Relaxed structures from a DFT study of these cases:
- an O vacancy with added Cl near the interface of amorphous ZrO2 on amorphous Al2O3
- an O vacancy near the interface of amorphous ZrO2 on amorphous Al2O3

They can include metastable forms and reference structures, such as a clean host or a free molecule. Learned potentials proposed many of the starting structures, and made any amorphous part.

A periodic cell (Al52ClO157Zr40, charge +1), relaxed in r2SCAN:
250
Lattice="11 0 0 0 11 0 0 0 23.5601" pbc="T T T"
O 0.703 4.497 0.124
Zr 0.025 6.542 0.148
Al 3.277 7.123 0.056
Zr 4.614 2.265 0.414
Zr 1.111 9.449 0.353
O 9.61 3.089 0.504
O 3.721 5.399 0.528
O 7.08 7.226 0.519
O 2.314 0.137 0.555
Zr 8.119 1.804 0.812
Zr 4.468 9.978 0.997
O 10.095 8.264 1.055
Zr 8.044 8.876 1.068
O 1.672 7.54 1.238
O 4.377 7.766 1.382
O 8.568 10.938 1.436
O 0.843 1.918 1.647
O 7.454 4.957 1.581
O 6.298 9.785 1.732
Zr 5.36 5.783 1.844
O 4.343 1.085 1.982
O 5.003 3.679 1.985
Zr -0.001 3.781 2.145
O 10.234 5.84 2.107
O 0.788 9.777 2.377
O 6.973 1.651 2.606
Zr 2.073 0.571 2.746
O 3.359 9.871 2.684
O 1.637 4.29 3.021
Zr 10.689 8.002 3.05
O 8.491 8.943 3.126
Zr 3.002 7.925 3.205
Zr 8.291 5.33 3.386
O 3.963 6.142 3.35
O 6.662 6.691 3.356
Zr 7.394 10.784 3.353
Zr 5.156 2.4 3.582
O 9.485 3.561 3.566
O 1.317 6.997 3.838
O 3.299 1.547 4.124
O 6.946 3.943 4.227
O 8.97 0.658 4.332
O 0.935 0.74 4.429
O 9.405 6.94 4.381
O 6.1 9.639 4.497
Zr 2.621 5.034 4.56
O 4.373 3.923 4.67
Zr 7.453 7.948 4.874
O 10.985 8.929 4.931
Zr 8.345 2.504 5.042
O 3.446 8.425 5.129
O 6.393 1.532 5.188
Zr 10.422 10.769 5.527
O 1.78 3.415 5.599
O 7.509 6.005 5.724
O 8.613 9.438 5.756
Zr 2.298 1.427 5.94
Zr 5.788 4.795 5.946
O 1.512 5.931 6.134
Zr 10.805 7.152 6.106
Zr 4.756 9.479 6.149
O 10.082 2.03 6.289
O 10.118 5.16 6.287
O 4.092 0.448 6.399
O 4.103 5.947 6.359
O 7.679 3.456 6.73
O 6.46 8.342 6.667
O 1.267 10.858 6.732
O 4.839 3.33 7.184
Zr 0.682 4.103 7.156
Zr 5.797 1.496 7.34
O 1.062 8.109 7.448
O 7.814 0.801 7.516
Zr 8.453 5.235 7.573
Zr 2.824 6.909 7.602
Zr 7.81 9.687 7.593
O 9.931 10.481 7.613
O 9.386 7.277 7.721
O 1.62 2.333 7.896
O 5.835 10.423 7.941
O 6.393 5.379 7.954
O 3.75 8.747 7.973
Zr 9.542 1.625 8.232
O 9.991 3.739 8.448
Zr 0.765 9.902 8.44
O 1.476 5.443 8.511
Zr 5.111 4.277 9.009
O 4.191 1.168 9.076
O 6.299 2.502 9.102
O 3.994 6.091 9.298
O 0.013 0.784 9.523
O 8.351 9.233 9.514
Zr 4.339 10.13 9.475
O 8.583 5.577 9.625
O 2.252 10.591 9.646
Zr 2.191 1.812 9.808
O 3.228 3.684 9.781
Zr 9.507 7.433 9.922
O 8.922 2.155 10.129
O 0.042 8.79 10.068
O 5.731 8.534 10.19
O 2.191 7.432 10.271
Zr 2.057 5.298 10.441
O 0.84 3.615 10.629
Zr 9.598 4.017 10.627
Zr 5.463 1.852 10.838
O 5.822 10.918 10.817
Zr 4.216 7.392 10.883
O 5.636 3.964 11.029
O 10.728 6.027 11.07
Zr 7.289 9.589 11.234
O 3.542 9.24 11.367
Zr 10.18 0.825 11.453
O 3.607 1.648 11.466
Zr 1.484 8.96 11.637
O 8.596 7.879 11.673
O 1.252 1.366 11.796
O 8.214 0.34 11.953
O 3.241 5.966 12.127
O 8.319 4.371 12.221
Cl 6.173 6.441 12.167
O 10.186 2.687 12.279
Al 0.894 3.118 12.383
Al 6.617 4.08 12.45
O 10.902 10.085 12.354
O 6.419 2.257 12.842
Al 2.72 1.182 12.93
Al 10.862 6.244 12.852
O 1.162 7.466 13.032
O 0.754 4.754 13.172
O 7.11 9.112 13.238
Al 7.859 7.439 13.278
O 2.098 10.442 13.44
Al 8.146 1.356 13.507
O 2.222 2.852 13.566
O 9.247 6.288 13.72
O 4.261 0.621 13.78
Al 2.845 6.575 13.79
O 9.808 0.729 13.904
O 6.691 4.559 14.149
O 3.625 8.19 14.099
Al 0.311 10.677 14.099
Al 8.488 4.575 14.226
Al 5.588 1.592 14.334
Al 3.607 10.007 14.43
O 8.658 2.816 14.474
O 6.991 0.54 14.648
O 4.45 5.877 14.635
Al 1.547 4.071 14.836
O 6.886 7.286 14.931
Al 6.885 9.783 14.863
O 0.855 1.185 15.107
Al 10.229 2.116 15.114
O 2.005 5.816 15.221
Al 4.985 7.552 15.17
Al 5.426 4.625 15.347
O 5.229 9.49 15.425
O 10.817 9.634 15.427
O 10.828 3.854 15.456
O 5.189 2.822 15.556
O 8.228 9.226 15.864
O 3.096 10.797 15.947
O 8.467 5.205 16.006
Al 2.199 1.325 16.235
O 2.384 3.181 16.174
Al 8.214 7.368 16.184
O 9.978 7.1 16.429
O 9.655 1.234 16.538
Al 10.255 5.192 16.625
Al 9.354 10.436 16.581
Al 0.075 8.458 16.715
O 4.355 7.361 16.823
Al 2.285 6.243 16.973
O 5.872 4.893 17.08
Al 4.35 10.312 17.196
Al 5.504 2.403 17.326
O 1.651 7.911 17.332
O 5.314 0.731 17.455
O 7.248 2.844 17.527
Al 7.658 4.642 17.522
O 0.74 5.494 17.52
O 7.346 7.181 17.718
Al 8.511 1.66 17.775
O 10.364 9.693 17.844
O 8.034 10.98 17.832
O 2.495 1.535 17.939
Al 2.541 3.378 17.962
Al 5.6 7.63 18.02
O 9.603 4.366 18.125
O 3.208 5.171 18.056
O 5.539 9.353 18.213
O 2.97 10.068 18.387
O 4.407 3.156 18.587
Al 4.909 4.972 18.645
Al 2.139 8.649 18.876
Al 6.896 10.236 18.913
O 1.17 3.536 19.13
Al 0.161 5.035 19.208
O 9.119 2.067 19.345
O 7.619 5.112 19.256
O 5.299 6.58 19.371
Al 10.694 10.372 19.448
Al 2.675 0.498 19.451
Al 8.002 6.956 19.481
O 0.849 0.632 19.739
O 9.732 6.862 19.663
O 7.655 8.844 19.724
Al 8.819 3.846 19.796
O 0.696 8.983 19.854
O 1.132 6.243 20.136
O 3.065 7.91 20.147
O 6.689 0.43 20.281
Al 0.983 2.303 20.388
O 2.736 1.99 20.479
O 5.344 4.426 20.45
Al 3.966 3.203 20.573
Al 0.011 7.545 20.599
O 9.439 10.787 20.585
Al 8.249 1.282 20.733
O 10.27 4.248 20.737
O 3.745 10.627 20.748
Al 2.693 6.303 20.985
O 7.847 3.057 21.09
Al 5.698 6.075 21.187
O 7.253 6.944 21.195
O 2.973 4.521 21.324
Al 5.262 0.29 21.444
Al 7.229 8.685 21.426
Al 3.956 8.874 21.373
O 5.056 2.222 21.589
O 5.647 9.362 21.724
Al 6.363 3.463 21.845
O 4.307 6.949 21.937
O 0.413 2.392 22.087
O 0.05 8.065 22.302
Al 9.498 10.618 22.333
O 8.426 0.994 22.503
Al 10.325 3.844 22.539
O 6.339 5.066 22.613
O 1.929 6.34 22.631
O 8.387 9.276 22.613
O 9.392 5.494 22.931
O 3.087 8.921 23.018
Al 2.465 4.538 23.095
O 0.032 10.951 23.083
O 5.094 0.367 23.221
O 2.731 2.766 23.417
Al 1.248 1.518 23.474
O 6.566 2.706 23.505
Al 7.73 5.689 23.51

A periodic cell (Al52ClO157Zr40, charge +2, net moment 1 μB), relaxed in r2SCAN:
250
Lattice="11 0 0 0 11 0 0 0 23.5601" pbc="T T T"
Al 3.334 7.108 0.045
O 0.768 4.474 0.104
Zr 0.09 6.515 0.14
Zr 1.171 9.438 0.347
Zr 4.648 2.248 0.425
O 7.17 7.225 0.449
O 2.377 0.127 0.542
O 9.662 3.07 0.502
O 3.782 5.379 0.505
Zr 8.161 1.81 0.828
Zr 4.525 9.964 0.98
O 10.145 8.215 1.078
Zr 8.115 8.841 1.105
O 1.727 7.535 1.194
O 4.444 7.738 1.366
O 8.614 10.938 1.443
O 0.895 1.888 1.635
O 7.509 4.926 1.559
O 6.346 9.756 1.729
Zr 5.405 5.735 1.846
O 4.416 1.067 1.992
O 5.042 3.659 1.981
O 10.336 5.793 2.083
Zr 0.055 3.749 2.16
O 0.838 9.766 2.355
O 7.064 1.69 2.649
Zr 2.103 0.541 2.741
O 3.415 9.861 2.658
O 1.697 4.235 3.02
Zr 10.834 7.894 3.038
Zr 3.149 7.902 3.193
O 8.529 8.975 3.175
O 6.756 6.7 3.292
Zr 7.428 10.792 3.325
Zr 8.329 5.297 3.377
O 4.087 6.106 3.376
Zr 5.165 2.394 3.605
O 9.516 3.517 3.57
O 1.504 6.909 3.708
O 3.304 1.521 4.127
O 6.968 3.966 4.239
O 9.465 6.879 4.31
O 0.931 0.741 4.426
O 8.912 0.54 4.548
Zr 2.604 5.076 4.574
O 6.212 9.683 4.552
O 4.368 3.904 4.67
Zr 7.469 7.939 4.854
O 0.143 8.853 4.856
Zr 8.343 2.497 5.084
O 3.542 8.426 5.106
O 6.357 1.577 5.209
Zr 10.532 10.645 5.493
O 1.781 3.444 5.603
O 7.463 6.048 5.75
Zr 2.299 1.45 5.949
Zr 5.759 4.791 5.942
O 8.899 9.001 5.94
O 1.366 5.988 6.08
Zr 10.556 7.232 6.203
Zr 4.775 9.493 6.202
O 10.092 2.226 6.317
O 9.987 5.216 6.335
O 3.993 5.914 6.337
O 4.088 0.461 6.422
O 7.594 3.468 6.741
O 6.484 8.394 6.676
O 1.282 10.855 6.734
Zr 0.573 4.116 7.082
O 4.79 3.33 7.187
Zr 5.79 1.516 7.343
O 7.824 0.813 7.458
Zr 2.71 6.91 7.549
O 0.944 8.139 7.462
Zr 7.848 9.691 7.611
O 9.933 10.538 7.573
Zr 8.359 5.224 7.66
O 1.553 2.349 7.893
O 9.293 7.223 7.886
O 6.304 5.405 7.955
O 3.701 8.754 7.956
O 5.842 10.444 7.983
Zr 9.538 1.655 8.215
O 9.921 3.783 8.489
O 1.398 5.443 8.472
Zr 0.735 9.922 8.474
Zr 5.03 4.279 9.002
O 4.153 1.181 9.091
O 6.267 2.521 9.109
O 3.904 6.098 9.267
O 10.987 0.791 9.523
O 8.307 9.284 9.529
Zr 4.305 10.136 9.477
O 8.474 5.556 9.719
O 2.223 10.602 9.663
Zr 2.142 1.831 9.799
O 3.157 3.699 9.762
Zr 9.452 7.419 9.986
O 8.888 2.136 10.117
O 10.976 8.817 10.087
O 5.682 8.537 10.192
O 2.116 7.447 10.26
Zr 1.986 5.313 10.395
O 0.779 3.633 10.648
Zr 9.541 4.003 10.641
Zr 5.413 1.863 10.834
Zr 4.155 7.384 10.854
O 5.736 10.92 10.871
O 5.564 3.978 11.03
O 10.676 6.037 11.094
Zr 7.219 9.607 11.248
Zr 10.134 0.809 11.444
O 3.49 9.224 11.372
O 3.554 1.7 11.471
Zr 1.436 8.958 11.645
O 8.517 7.903 11.701
O 1.199 1.369 11.797
O 8.166 0.345 11.967
O 3.166 5.982 12.117
Cl 6.095 6.448 12.19
O 10.122 2.665 12.286
O 8.262 4.369 12.257
Al 0.832 3.118 12.389
Al 6.55 4.097 12.447
O 10.854 10.084 12.37
O 6.374 2.271 12.84
Al 2.673 1.193 12.919
Al 10.808 6.246 12.877
O 1.112 7.464 13.056
O 0.649 4.735 13.219
Al 7.782 7.451 13.291
O 7.019 9.118 13.256
O 2.052 10.449 13.44
Al 8.112 1.37 13.511
O 2.167 2.86 13.57
O 9.184 6.306 13.737
O 4.217 0.621 13.766
Al 2.779 6.591 13.784
O 9.757 0.721 13.935
O 3.577 8.199 14.125
Al 0.271 10.684 14.098
O 6.631 4.555 14.163
Al 8.432 4.573 14.192
Al 5.542 1.595 14.311
Al 3.558 10.015 14.423
O 8.624 2.826 14.494
O 4.376 5.878 14.641
O 6.946 0.562 14.658
Al 1.495 4.064 14.839
Al 6.841 9.808 14.872
O 6.835 7.275 14.954
O 0.817 1.192 15.112
Al 10.19 2.115 15.128
O 1.937 5.817 15.227
Al 4.939 7.55 15.175
Al 5.341 4.612 15.324
O 10.796 9.641 15.44
O 10.793 3.847 15.522
O 5.194 9.498 15.461
O 5.132 2.807 15.558
O 8.206 9.228 15.838
O 3.074 10.802 15.946
O 8.449 5.194 16.004
Al 2.172 1.323 16.226
O 2.352 3.187 16.174
Al 8.186 7.392 16.166
O 9.952 7.113 16.423
O 9.628 1.23 16.553
Al 10.229 5.244 16.59
Al 9.347 10.426 16.566
Al 0.064 8.466 16.722
O 4.348 7.355 16.839
Al 2.228 6.23 16.967
O 5.828 4.897 17.057
Al 4.355 10.278 17.171
Al 5.45 2.365 17.312
O 1.634 7.901 17.332
Al 7.567 4.579 17.415
O 5.292 0.703 17.491
O 7.202 2.815 17.51
O 0.675 5.506 17.552
O 7.365 7.193 17.732
Al 8.454 1.614 17.765
O 8 10.942 17.806
O 2.481 1.531 17.928
O 10.343 9.687 17.854
Al 2.504 3.362 17.96
O 3.156 5.164 18.042
Al 5.602 7.617 18.018
O 9.551 4.391 18.169
O 5.545 9.329 18.241
O 2.983 10.056 18.371
O 4.383 3.162 18.568
Al 4.848 4.97 18.605
Al 2.165 8.638 18.866
Al 6.895 10.22 18.927
O 1.13 3.534 19.126
O 7.775 5.076 19.159
O 9.114 2.026 19.316
Al 0.183 5.084 19.268
O 5.317 6.532 19.346
Al 2.709 0.487 19.433
Al 8.095 7.064 19.443
Al 10.719 10.371 19.449
O 9.811 6.83 19.646
O 0.885 0.621 19.742
O 7.736 8.874 19.745
Al 8.88 3.748 19.834
O 0.726 8.981 19.842
O 3.115 7.91 20.127
O 1.192 6.253 20.155
O 6.716 0.428 20.274
O 2.778 1.997 20.443
Al 1.026 2.285 20.386
O 5.468 4.392 20.383
Al 4.035 3.184 20.539
Al 0.069 7.554 20.614
O 9.482 10.788 20.604
Al 8.279 1.238 20.746
O 10.296 4.245 20.745
O 3.785 10.626 20.734
Al 2.766 6.308 20.979
O 7.888 3.026 21.098
O 7.301 6.918 21.102
Al 5.746 6.049 21.166
O 3.078 4.524 21.285
Al 5.299 0.285 21.44
Al 4.005 8.874 21.356
Al 7.281 8.657 21.454
O 5.1 2.214 21.576
O 5.698 9.351 21.697
Al 6.409 3.438 21.858
O 4.37 6.938 21.911
O 0.455 2.38 22.075
O 0.099 8.06 22.306
Al 9.537 10.612 22.36
O 8.45 0.979 22.515
Al 10.383 3.829 22.557
O 6.404 5.058 22.581
O 1.995 6.316 22.612
O 8.44 9.259 22.633
O 9.45 5.473 22.919
O 3.153 8.906 23.001
Al 2.527 4.521 23.071
O 0.082 10.944 23.083
O 5.146 0.358 23.212
O 2.778 2.749 23.385
Al 1.294 1.498 23.465
O 6.599 2.696 23.511
Al 7.792 5.664 23.506

A periodic cell (Al52ClO157Zr40, charge +3), relaxed in r2SCAN:
250
Lattice="11 0 0 0 11 0 0 0 23.5601" pbc="T T T"
Al 3.325 7.099 0.037
O 0.753 4.469 0.097
Zr 0.072 6.511 0.117
Zr 1.163 9.43 0.331
Zr 4.638 2.237 0.407
O 2.371 0.117 0.537
O 9.66 3.076 0.492
O 3.766 5.37 0.509
O 7.155 7.237 0.469
Zr 8.153 1.835 0.81
Zr 4.523 9.959 0.976
O 10.132 8.207 1.072
Zr 8.111 8.857 1.103
O 1.707 7.529 1.206
O 4.439 7.729 1.359
O 8.599 10.961 1.448
O 7.509 4.927 1.488
O 0.888 1.87 1.624
O 6.341 9.761 1.743
Zr 5.408 5.719 1.814
O 4.415 1.056 1.982
O 5.047 3.651 1.98
Zr 0.083 3.727 2.135
O 10.318 5.781 2.071
O 0.824 9.764 2.348
Zr 2.093 0.525 2.731
O 7.067 1.725 2.659
O 3.407 9.85 2.653
O 1.716 4.233 3.007
Zr 10.844 7.9 3.022
Zr 8.398 5.308 3.249
Zr 3.164 7.888 3.178
O 8.552 9.002 3.175
O 6.803 6.695 3.285
Zr 7.451 10.825 3.317
O 4.11 6.094 3.37
O 9.536 3.514 3.535
Zr 5.145 2.371 3.592
O 1.512 6.896 3.705
O 3.297 1.518 4.117
O 7.043 4.067 4.27
O 9.448 6.873 4.299
O 0.926 0.745 4.419
O 8.911 0.564 4.57
Zr 2.607 5.074 4.572
O 6.239 9.712 4.558
O 4.386 3.898 4.664
Zr 7.478 7.964 4.817
O 0.147 8.842 4.842
Zr 8.366 2.542 5.083
O 3.561 8.419 5.088
O 6.356 1.643 5.212
Zr 10.539 10.64 5.482
O 1.789 3.445 5.598
Zr 2.299 1.449 5.949
O 7.4 6.131 5.851
O 8.922 8.982 5.944
Zr 5.761 4.776 5.959
O 1.356 5.987 6.071
Zr 10.541 7.235 6.206
Zr 4.773 9.494 6.199
O 10.097 2.273 6.325
O 9.967 5.225 6.34
O 3.987 5.907 6.332
O 4.095 0.463 6.408
O 7.588 3.495 6.744
O 6.496 8.399 6.667
O 1.285 10.849 6.718
Zr 0.563 4.114 7.072
O 4.785 3.335 7.196
Zr 5.797 1.522 7.35
O 7.829 0.824 7.468
Zr 2.704 6.906 7.547
O 0.938 8.14 7.456
Zr 7.866 9.699 7.611
O 9.938 10.553 7.557
Zr 8.364 5.231 7.701
O 1.55 2.348 7.887
O 9.294 7.225 7.9
O 3.704 8.754 7.942
O 6.302 5.408 7.98
O 5.851 10.438 7.963
Zr 9.545 1.665 8.222
O 9.919 3.794 8.499
O 1.4 5.438 8.467
Zr 0.738 9.928 8.471
Zr 5.02 4.28 9.022
O 4.174 1.187 9.076
O 6.276 2.53 9.112
O 3.899 6.098 9.262
O 10.989 0.788 9.522
O 8.322 9.298 9.525
Zr 4.315 10.141 9.471
O 2.236 10.615 9.638
O 8.479 5.567 9.742
Zr 2.148 1.831 9.797
O 3.155 3.699 9.774
Zr 9.468 7.428 9.998
O 8.896 2.139 10.122
O 10.994 8.824 10.085
O 5.694 8.54 10.177
O 2.12 7.449 10.262
Zr 1.978 5.324 10.398
O 0.783 3.633 10.644
Zr 9.551 4.007 10.657
Zr 5.436 1.861 10.846
Zr 4.171 7.388 10.844
O 5.751 10.919 10.854
O 5.567 3.979 11.037
O 10.695 6.043 11.096
Zr 7.23 9.61 11.251
O 3.501 9.231 11.352
Zr 10.141 0.812 11.451
O 3.574 1.677 11.463
O 8.535 7.917 11.704
Zr 1.45 8.959 11.652
O 1.214 1.372 11.789
O 8.171 0.351 11.966
O 3.186 5.988 12.111
Cl 6.116 6.455 12.175
O 10.139 2.67 12.291
O 8.274 4.367 12.258
Al 0.849 3.12 12.387
O 10.866 10.085 12.366
Al 6.56 4.102 12.452
O 6.382 2.274 12.846
Al 2.686 1.19 12.918
Al 10.824 6.251 12.884
O 1.131 7.468 13.058
O 0.683 4.744 13.205
Al 7.797 7.458 13.296
O 7.028 9.125 13.254
O 2.067 10.445 13.43
Al 8.119 1.372 13.515
O 2.184 2.856 13.565
O 9.198 6.31 13.731
O 4.218 0.634 13.793
Al 2.805 6.596 13.778
O 9.773 0.727 13.922
O 3.602 8.201 14.113
Al 0.282 10.68 14.096
O 6.65 4.569 14.159
Al 8.446 4.584 14.212
Al 5.553 1.605 14.331
Al 3.568 10.012 14.424
O 8.639 2.83 14.491
O 4.413 5.886 14.644
O 6.959 0.564 14.662
Al 1.524 4.069 14.833
O 6.851 7.281 14.948
Al 6.859 9.808 14.876
O 0.836 1.187 15.103
Al 10.206 2.115 15.125
O 1.987 5.815 15.217
Al 4.966 7.563 15.171
Al 5.39 4.631 15.352
O 10.807 9.637 15.432
O 10.822 3.841 15.491
O 5.205 9.505 15.459
O 5.157 2.834 15.559
O 8.218 9.219 15.843
O 8.457 5.207 16.007
O 3.062 10.775 15.956
Al 2.189 1.319 16.219
O 2.372 3.176 16.17
Al 8.209 7.362 16.171
O 9.979 7.094 16.424
O 9.644 1.222 16.544
Al 10.245 5.199 16.615
Al 9.35 10.423 16.564
Al 0.071 8.456 16.711
O 4.357 7.366 16.835
Al 2.284 6.248 16.959
O 5.864 4.893 17.081
Al 4.375 10.278 17.16
Al 5.492 2.409 17.314
O 1.651 7.911 17.325
O 5.26 0.744 17.431
O 7.236 2.834 17.529
Al 7.641 4.624 17.5
O 0.733 5.503 17.523
O 7.369 7.18 17.726
Al 8.49 1.636 17.771
O 10.344 9.676 17.843
O 8.01 10.958 17.815
O 2.499 1.529 17.93
Al 2.546 3.386 17.948
O 3.205 5.176 18.04
Al 5.622 7.627 18.018
O 9.602 4.362 18.129
O 5.571 9.351 18.224
O 3.004 10.053 18.383
O 4.391 3.157 18.579
Al 4.899 4.975 18.635
Al 2.155 8.634 18.869
Al 6.942 10.191 18.944
O 1.176 3.543 19.111
Al 0.159 5.063 19.223
O 7.66 5.102 19.242
O 9.129 2.043 19.33
Al 2.69 0.489 19.438
O 5.325 6.569 19.367
Al 10.7 10.363 19.435
Al 8.05 6.957 19.477
O 0.861 0.63 19.7
O 9.784 6.804 19.653
Al 8.845 3.809 19.792
O 7.719 8.817 19.754
O 0.714 8.98 19.84
O 1.167 6.241 20.135
O 3.095 7.904 20.132
O 6.722 0.414 20.275
Al 0.976 2.299 20.368
O 5.388 4.407 20.416
O 2.74 1.988 20.455
Al 3.996 3.184 20.545
Al 0.045 7.541 20.596
O 9.465 10.78 20.589
Al 8.275 1.268 20.737
O 10.304 4.207 20.722
O 3.761 10.625 20.734
Al 2.732 6.295 20.97
O 7.869 3.045 21.084
Al 5.727 6.057 21.17
O 7.3 6.911 21.199
O 3.021 4.511 21.294
Al 5.298 0.278 21.426
Al 3.991 8.852 21.362
Al 7.272 8.656 21.462
O 5.077 2.202 21.562
O 5.681 9.348 21.687
Al 6.381 3.443 21.834
O 4.344 6.936 21.918
O 0.441 2.363 22.071
O 0.085 8.056 22.294
Al 9.53 10.62 22.342
O 8.462 0.998 22.508
Al 10.368 3.819 22.531
O 6.35 5.051 22.593
O 1.976 6.319 22.615
O 8.422 9.28 22.641
O 9.441 5.476 22.889
O 3.139 8.9 23.005
Al 2.508 4.514 23.071
O 0.077 10.933 23.072
O 5.132 0.349 23.2
Al 1.287 1.484 23.448
O 2.766 2.741 23.389
Al 7.769 5.703 23.425
O 6.58 2.687 23.492
